DFT results

Crystal & Space group & Case & measured & Functional & Remark & Result \\
\hline
Pt2NiGa & P4/mmm & neutral Pt-on-Ga antisite, 32-atom cell & - & LDA & - & density of states N(E) averaged over approximately E$_F$ ± 0.4 eV 1.002 states/eV per atom; spin polarization ratio near the Fermi energy -0.35 %; cell spin magnetic moment 0.122 Bohr magnetons; largest local magnetic moment (spin contribution) 0.011 Bohr magnetons \\
VCa$_2$O$_4$ & Pbam & (010)-oriented surface, 9.2-Å-thick slab & - & HSE06 & - & valence band maximum below the vacuum level 4.41 eV \\
MoSi2-type PdTi$_2$ & - & Ga replacing Pd, 1 in every 9 substituted & - & r2SCAN & - & density of states N(E) averaged over approximately E$_F$ ± 0.4 eV 0.724 states/eV per atom \\
SnCdCu$_2$S$_3$Se & Cm & neutral missing Se atom, relative to the pure elements, supercell of 32 atoms & - & r2SCAN & - & formation enthalpy 1.70 eV \\
GaPdY$_2$ & P4/mmm & Al replacing Ga, 1 in every 8 substituted & - & PBEsol & - & substitutional energy 0.44 eV \\
Na$_3$SbCo$_2$O$_6$ & C2/m & (010)-oriented surface, 9.1-Å-thick slab & - & r2SCAN & doubtful: the reference from which the result counts may be unsound & surface energy γ 0.63 J m⁻² \\
Co$_4$FeNb & F-43m & neutral missing Nb atom, relative to the pure elements, supercell of 24 atoms & - & r2SCAN & - & formation enthalpy 2.88 eV \\
ordered Ba$_{0.5}$Sr$_{0.5}$Nb$_2$O$_6$ & P2/m & - & Ba0.5Sr0.5Nb2O6 (alloy, P4bm): band gap 3.4 eV (indirect, with tail to 2.6 eV, photoelectrolysis quantum efficiency) & HSE06 & - & calculated band-gap energy 4.11 eV \\
NiCoFe$_3$Mn & P4mm & - & - & PBEsol & doubtful; without LO-TO splitting & ω$_{max}$(Γ) 296 cm-1 \\
Ir$_2$SrSi$_2$ & P4/nmm & (100)-oriented surface, 8.3-Å-thick slab & - & SCAN+rVV10 & - & calculated band-gap energy 0.00 eV \\
ScSrSb & P4/nmm & - & - & WC & doubtful: it includes the strain energy of another functional's geometry & heat of formation -0.87 eV/atom \\
ZnAuRh$_2$Ba$_4$ & P-6m2 & (11-20)-oriented surface, 6.8-Å-thick slab & - & r2SCAN & - & mean distance to the closest neighbouring atom 2.793 angstrom; separation of the film's two opposite outermost atomic planes 4.919 angstrom; minimum distance between any two atoms 2.403 angstrom \\
ordered Al$_{0.125}$In$_{0.125}$Ga$_{0.75}$Te$_{0.75}$S$_{0.25}$ & Cm & - & - & PET-OMat-S+D3(BJ) (machine-learned potential) & - & bulk modulus 28 GPa \\
ordered NbMoS$_{3.5}$Se$_{0.5}$ & Cm & - & - & rev-vdW-DF2 & - & heat of formation -1.08 eV/atom \\
Ba2CuO4 & I4/mmm & (001) surface, 19.1 Å film & - & HSE06 & - & calculated band-gap energy 0.00 eV \\
HMnCl$_3$ & P-1 & 2D sheet, 2-layer & - & r2SCAN & not the ground state & valence band maximum below the vacuum level 6.53 eV \\
Ti$_5$SbP$_2$ & I4/mcm & - & - & HSE06 & - & density of states N(E) averaged over approximately E$_F$ ± 0.4 eV 0.441 states/eV per atom \\
Sn$_2$Co$_4$ScGe$_4$ & I-42m & - & - & LDA & doubtful: it includes the strain energy of another functional's geometry & heat of formation -0.28 eV/atom \\
Ga$_5$CuO$_8$ & F-43m & neutral missing Ga atom (6-fold site), relative to the pure elements, supercell of 28 atoms & - & SevenNet-l3i5 (machine-learned potential) & - & formation enthalpy 4.03 eV \\
Ga$_2$YLa & P4/mmm & (110)-oriented surface, 5.1-Å-thick slab & - & optPBE-vdW & doubtful: it includes the strain energy of another functional's geometry & surface energy γ 1.00 J m⁻² \\
PtCo$_2$ & I4/mmm & (110)-oriented surface, 9.3-Å-thick slab & - & MACE-MPA-0 (machine-learned potential) & - & surface energy γ 2.14 J m⁻² \\
KNa4I5 & Immm & (100) surface, 6.9 Å film & - & HSE06 & - & calculated band-gap energy 3.84 eV \\
PtNi$_2$F$_8$ & - & slab model of the (001) surface, slab thickness of about 8 Å, indexed in the ordered cell, F atoms nearest the surface replaced with H & - & PBEsol & - & thickness d from the bottommost to the topmost atom 8.230 angstrom; distance from a substituent to the closest unsubstituted atom of the slab 1.523 angstrom \\
Ag$_7$Pd$_2$ & P-62m & Cd replacing Ag (13-fold site), 1 in every 21 substituted & - & PBEsol & doubtful & substitutional energy -0.51 eV \\